PBEsol run on zinc-blende GaP in F-43m finished: longitudinal sound speed in the polycrystalline material = 6.135 km/s, polycrystalline transverse sound velocity = 3.585 km/s, elastic-constant Debye temperature TD = 435.6 K; vs experiment: longitudinal speed of sound = 6.32 km/s (298 K), transverse speed of sound = 3.75 km/s, Debye temperature = 445 K (cubic, 300 K)